Computed values

compound	space group	system	functional	remark	result
rhombohedral SrThCl₆	R-3	(10-10) slab, 7.8 Å thin film	HSE06 hybrid DFT	-	theoretical band gap 5.8 eV
IrSn2	Fm-3m	Pt substituting for Sn, 1 in 16	DFT (PBEsol)	-	electronic DOS in a window of about ±0.4 eV centered on the Fermi energy 0.451 states/eV per atom
triclinic Au₃Sn₃BiSb₂	P1	-	SCAN	-	electronic DOS in a window of about ±0.4 eV centered on the Fermi energy 0.419 states/eV per atom
monoclinic LaPtSn₂	P2₁/m	Zr at the La position (Zr_La) (15-fold site), 1 of 8 replaced	r2SCAN meta-GGA	-	cell parameter a 4.651 Å; lattice constant b 9.461 Å; lattice parameter c 9.195 Å; ⟨dNN⟩ (dopant site, 15-fold coordination) 3.333 Å; per-atom volume change ΔV/V0 -1.500 %
monoclinic ZrSnS₂Se₂	Cm	-	r2SCAN meta-GGA	-	cell parameter a 13.14 Å; lattice constant b 7.561 Å; lattice parameter c 7.509 Å
tetragonal CrPd₅Te	P4/mmm	neutral Te vacancy defect (Vac_Te), 28-atom supercell	r2SCAN meta-GGA	not the ground state	electronic DOS in a window of about ±0.4 eV centered on the Fermi energy 0.805 states/eV per atom; electron spin polarization in an energy window around EF 47.89 %; total spin magnetic moment of the cell 13.86 μB; maximum site-projected spin moment 3.531 μB
hexagonal Sc₃Pt₂Ag₃	P-62m	-	HSEsol	-	electronic DOS in a window of about ±0.2 eV centered on the Fermi energy 0.556 states/eV per atom
hexagonal ZrCo₃Si₂	P6/mmm	Sn at the Si position (Sn_Si), 1 of 12 replaced	r2SCAN+SOC	-	electronic DOS in a window of about ±0.4 eV centered on the Fermi energy 0.575 states/eV per atom